Calculated properties

K3NS2O6·H2O (No. 2), (01-1)-oriented surface, O-terminated, with 2 O beneath by DFT-r2SCAN => outer atoms move out from slab middle (O) -0.04 Å